Simulation summary

Within transition-state theory on rev-vdW-DF2//r²SCAN+rVV10, the reaction ZnEt* → Zn* + Et* (further dissociation; following ZnEt2 → ZnEt* + Et*; the grafted Zn is bonded to three Pt of the surface) on bare Pt(111) facet (A = 1.07 nm² per surface cell) (remark: not checked against measurements; its electronic state is in doubt) is found to have a log10 k (k in s⁻¹) at 100 °C of 3.0, a log10 k (k in s⁻¹) at 200 °C of 4.9, a log10 k (k in s⁻¹) at 300 °C of 6.2 and a log10 k (k in s⁻¹) at 400 °C of 7.1.
The nitrogen-oxygen pair (NO–ON) in sinoite (disilicon dinitride oxide) (charge +1, spin 1/2, about C1 symmetry, nucleus: N with 3 Si at 1.71 to 1.73 Å, 2.76 Å from the atom with the most spin) was studied in DD-PBE0 on HSE06 geometries, where its a_iso(¹⁴N) equals 1.67 MHz, its ¹⁴N anisotropic hyperfine constant b (A∥ = a + 2b) equals 1.78 MHz, its ¹⁴N nuclear quadrupole coupling constant equals -2.05 MHz and its local spin population from Voronoi analysis equals 0.028 electrons.
Sr4Ti3O10 in the Ruddlesden-Popper structure with potassium on strontium sites and tantalum on titanium sites (2 K and 2 Ta in 2 formula units) (most stable configuration found, zero-stress relaxation, SG C2, axes a ≤ b as in the ideal Ruddlesden-Popper cell) was studied in LDA (remark: not checked against measurements; the Ruddlesden-Popper cell can't hold tilts that may lower it), where its a-axis lattice constant equals 3.865 Å, its unit-cell dimension b equals 3.865 Å, its unit-cell edge length c equals 28.425 Å, its volume per formula unit equals 212.32 Å3 and its average M–X–M angle between connected octahedra equals 168.8 °.
Within r²SCAN with HSE06 band edges, Ba on Zn's site in zinc-blende ZnS (F-43m) (with the pure elements as reservoirs) (remark: not converged with the cell's size; not checked against measurements) is found to have a midgap formation energy of -0.42 eV and a q minimizing the formation energy E_f(q) at E_F = E_g/2 above the VBM of 0.00 e.
Within r2SCAN, an In atom (bonded to 4 O and 1 H; to 6 O without the defect; 1.87 Å from the defect) at interstitial H (charge -1; as H on metal; nearest metals Zn at 1.8 Å, In at 1.9 Å, Ga at 2.6 Å, Ga at 3.0 Å and In at 3.0 Å) in amorphous In-Ga-Zn oxide (In:Ga:Zn = 3:2:1) (remark: not checked against measurements; a learned potential made the glass; usually not the lowest form at this charge; without the cell's charged background, about 0.2 eV higher per unit of positive charge; with the core hole its sign may differ) is found to have an initial-state ΔBE(In 1s) vs. the In mean in the defect-free film of 0.06 eV and an initial-state In 1s core-level binding energy shift relative to the same atom in the defect-free structure of -0.22 eV.
N on O's site in amorphous Ga-Zn oxide (Ga:Zn = 1:2) (mean over sites) was studied in HISS (remark: a learned potential made the glass; not checked against measurements, and a related check on crystals missed; a single hole may be bound too weakly), where its donor ionization energy (+/0) equals 1.89 eV, its (0/-) acceptor level below the conduction band equals 1.41 eV, its (+/0) donor level above the valence band equals 1.78 eV and its acceptor ionization energy (0/-) equals 2.26 eV.
An ordered monolayer of the phosphonic acid C12H27O3P (R-PO(OH)2 → RPO3H* + H*, R = dodecyl, H* on a surface anion) on bare monoclinic ZrO2(001) (2.48 molecules per nm², 2 per cell) was studied in rev-vdW-DF2 (remark: this kind of calculation missed its lab check; protons moved, so the layer isn't quite the equation's product; includes a rearrangement of the surface), where its adlayer thickness from the outermost atom of the uncoated surface to that of the adsorbates, disregarding hydrogen equals 8.9 Å.
the reaction Rh(MeCp)(chd)(g) + 53/2 N2O(g) → Rh(s) + 12 CO2(g) + 5 H2(g) + 53/2 N2(g) + 5/2 H2O(g) (chd: 1,3-cyclohexadiene) was studied in ωB97M-V with measured sublimation enthalpies (remark: this method missed its lab check), where its reaction enthalpy ΔH at T = 298 K equals -80.97 eV.
Within r²SCAN on r²SCAN+rVV10 geometries, a surface O atom (bonded to 2 La, and to Al of the adsorbate; 0.1 Å below the adsorbate-free surface's top heavy atom; one of 2 alike) beside the adsorbed product of the step O-H* + O-AlMeCl* → (O)2AlCl* + CH4 (earlier: AlMe2Cl monomer binds at O-H and loses Me as CH4) on hydroxylated hexagonal La2O3(0001) with a surface OH concentration of 10.0 × 10¹⁴ cm⁻² (at a coverage of 0.83/nm²) (remark: one of several forms of this termination; the surface is metastable, as it has a lower form; the product may have lower forms) is found to have a net Bader charge of the oxygen atom in the ground state of -1.51 e.
Within HISS, the germanium-magnesium pair (GeSi–MgSi) in 4H-carborundum (hk configuration on Si sites, total magnetic moment 1 μ_B for q = -1 and 0 μ_B for q = -2) (remark: the pair isn't bound at some charges; from an extrapolated curve; such barriers missed their lab check, and real ones can be far lower) is found to have a height of the crossing point above the initial-state minimum in the configuration coordinate diagram, hole capture at q = -2 of 0.78 eV.
Within rev-vdW-DF2, the dissociation of adsorbed (CH3)3CNH2 into adsorbed CH3C(CH2)(CH3)NH2 and H on CH2CHCH2-precovered Ir(111) (2.9 CH2CHCH2 per nm²) (in-plane cell area 1.03 nm²) (remark: this method missed its lab check on clean surfaces' barriers) is found to have an activation energy from the adsorbed reactant of 0.73 eV and an E_TS(covered) − E_TS(clean), both relative to the gas phase of 0.53 eV.
gaseous AsOI (name: iodooxoarsenic) was studied in binary-encounter-Bethe (BEB) theory on G0W0 levels//ωB97X-D3(BJ) (remark: not checked against measurements), where its total ionization cross section at an incident electron energy of 12 eV equals 0.857 Å², its total ionization cross section at an incident electron energy of 15 eV equals 2.52 Å², its total ionization cross section at an incident electron energy of 20 eV equals 5.00 Å², its total ionization cross section at an incident electron energy of 30 eV equals 8.11 Å², its total ionization cross section at an incident electron energy of 50 eV equals 10.2 Å² and its total ionization cross section at an incident electron energy of 70 eV equals 10.4 Å².
N_O near the a-HfO2/a-InGaZn4O7 interface (site in the amorphous HfO2 film, 5.5 Å off interface 2, CN = 4 (Hf)) was studied in TASK (remark: one site in one model; includes a wider rearrangement of the stack; not converged with the cell's size; the same calculation in HSE06 missed its lab check), where its trap energy E_T − E_V for the +5/+4 transition, with respect to the a-InGaZn4O7 valence band equals 1.58 eV and its trap energy E_T − E_V for the +4/-1 transition, with respect to the a-InGaZn4O7 valence band equals 1.39 eV.
Within DD-PBE0 on HSE06 geometries, the manganese-sulfur pair (MnGa–SN) in gallium mononitride (charge 0, spin 5/2, about Cs symmetry, nucleus: Ga with 4 N at 1.91 to 1.97 Å, 3.3 Å from the atom with the most spin) (remark: the isotropic part lacks core polarization) is found to have a ⁶⁹Ga isotropic hyperfine coupling of 9.78 MHz and a Ga-69 dipolar hyperfine constant A_dip (A∥ = A_iso + 2A_dip) of 0.78 MHz.
A substitutional iridium impurity at the silicon site (IrSi) in orthorhombic nickel monosilicide (#62) was studied in r2SCAN (remark: not checked against measurements), where its defect formation energy of dissolved Ir, chemical potentials fixed by bulk Ir and bulk Si equals 2.11 eV.
Within PBEsol on HSE06 geometries, a substitutional silver impurity at the silicon site (AgSi) in zinc-blende GeSi (an ordered alloy, charge 0, spin 1/2, about Cs symmetry, nucleus: Ag with 4 Ge at 2.47 to 2.54 Å, part of the defect, 2.53 Å from the atom with the most spin) (remark: not the lowest state that a search found; not HSE06's ground state; may be spin-contaminated; sensitive to the k-mesh) is found to have a local spin population from Voronoi analysis of 0.114 electrons.